Within DFT-LDA, trigonal AgAsSe in P-3m1 (remark: doubtful: it includes the strain energy of another functional's geometry) is found to have a formation energy from the elements of 0.13 eV/atom.
Within GGA-PBEsol, trigonal KAgPbF6 in P312 is found to have an elastic constant C33 of 18.22 GPa, an elastic constant C44 of 9.94 GPa, a polycrystalline Poisson's ratio ν (Hill average) of 0.343, an isotropic aggregate V_P of 2.637 km s⁻¹, a shear sound speed (polycrystalline) of 1.290 km s⁻¹ and a θ_D from elastic constants of 161.5 K.